First-principles data

Crystal  Space group  System  Method  Remark  Result
AlBAs$_2$  P3m1, #156  -  r²SCAN  doubtful: it includes the strain energy of another functional's geometry  enthalpy of formation 0.17 eV/atom
Hf2TeSeS2  -  sheet, +1% biaxial strain in its plane  LDA  doubtful  valence band maximum below the vacuum level 5.82 eV
MgCdZn$_2$O$_4$  Pm, #6  -  PBEsol  -  unit-cell parameter a 5.349 angstrom; unit-cell parameter b 3.316 angstrom; c lattice constant 5.805 angstrom; volumetric mass density 5.345 g/cc; mean nearest-neighbor separation 1.994 angstrom; angle β between the conventional lattice vectors a and c 90.25 °
HfCoNiSi$_2$  I$\bar{4}$m2, #119  -1.5% biaxial strain in the (100) plane  LDA  -  calculated energy gap 0.00 eV